Crystal & Symmetry & Case & Theory & Result \\
\hline
RbK3AuICl2 & Pm & - & PBEsol & mean clamped-ion dielectric constant 2.942; direction-averaged n(0) 1.715 \\
CoS & P6_3/mmc & at the lattice parameters of TaS & PBEsol+SOC & DOS near EF (about ±0.2 eV) 2.089 states/eV per atom; maximum site-projected spin moment 1.458 μ_B; highest atom-resolved orbital moment mL in absolute value 0.171 μ_B \\
Ti3MoIr2 & Cmmm & +0.5% biaxial strain in the (001) plane & PBEsol & lowest q = 0 optical phonon frequency ν_opt (minus sign if imaginary) 111.6 cm^-1 \\
Hg2SbPO4I2 & Pm & - & LDA & cell volume per atom 19.7 Å3/atom \\
pyrite-type SiO2 & - & at 3 gigapascals & HSE06 & lowest q = 0 optical phonon frequency ν_opt (minus sign if imaginary) 346.3 cm^-1 \\
Cs2TlCl3 & Immm & - & HSE06 & cell volume per atom 40.4 Å3/atom \\
YAuAgGa & Imm2 & - & r2SCAN & cell volume per atom 19.5 Å3/atom \\
ZnTeO4 & P2/c & at 4 gigapascals & HSE06 & longest Zn bond length in the first coordination shell 2.153 Å; volumetric strain -2.758 % \\
ScHf4Ti & Amm2 & -2.4% biaxial strain in the (100) plane & HSE06 & DOS near EF (about ±0.2 eV) 0.473 states/eV per atom; E_strain 16.84 meV/atom; mean in-plane stress σ∥ (positive = tensile) -5.401 GPa \\
PdAlSn & F-43m & - & r2SCAN & B0 111 GPa \\
TiGeO4 & P2_1/c & - & HSE06 & theoretical electronic band gap 3.21 eV \\
Pd3PtSn4 & Pm & - & PET-MAD-S 1.6 (machine-learned potential) & cell volume per atom 19.5 Å3/atom \\